First-principles data

## ClFK in I4/mmm, no. 139
DFT-HSE06 results
calculated minimum direct band gap: 4.754 eV

## Rb2GaAlO4 in I-4
DFT-HSE06 results
calculated minimum direct band gap: 5.339 eV

## BSe in R-3m
DFT-HSE06 results
calculated minimum direct band gap: 3.944 eV

## BiC2O3 in C2/m, no. 12, -1.6% (100) biaxial strain
GW (G₀W₀@r2SCAN) results
calculated minimum direct band gap: 4.385 eV